According to DD-RSH-CAM, a Cu antisite on the Zn site in Zn2Cu2Ca3As4 [P-3m1, No. 164] has a transition level above valence band (0/-1) of 0.00 eV and a transition level below conduction band (0/-1) of 0.77 eV.
According to r²SCAN+rVV10, NpCl3F [C2/m] has a formation energy of -2.60 eV per atom.
At the r²SCAN+rVV10 level, a chemically disordered alloy of MgZnTe (Mg content 11.4%) [P63mc, No. 186] shows a formation energy of -0.58 eV per atom.
According to HSE06, a C substitutional on O in Ge3O4 [P42/mbc, No. 135] (site 8h at 0.1 0.62 0) (remark: further charges may be stable) has a transition level above valence band (0/-1) of 1.04 eV, a transition level below conduction band (0/-1) of 2.14 eV, a transition level above valence band (-1/-2) of 1.35 eV and a transition level below conduction band (-1/-2) of 1.83 eV.
At the r2SCAN level, CsOH·2H2O(110) [Pca21, No. 29] (terminated by 2 H (out of OH2), with OH3 (out of O2H4), a half-occupied layer of H, OH (out of O2H4), O (out of OH2) and OH beneath) shows a surface energy of 0.25 J/m².
According to r²SCAN with HSE06 band edges, interstitial Y in fergusonite NbYO4 (remark: further charges may be stable) has an emission width at 300 K (hole capture at charge +2) of 0.46 eV.
At the HSE06 level, Sb on Ge's site in ZrGeO4 [I41/a] shows a transition level above valence band (+1/-1) of 4.17 eV and a transition level below conduction band (+1/-1) of 1.60 eV.
At the DD-RSH-CAM level, a Mg antisite on the Sn site in inverse spinel SnMg2O4 [Imma, No. 74] shows a transition level above valence band (0/-2) of 3.27 eV and a transition level below conduction band (0/-2) of 2.95 eV.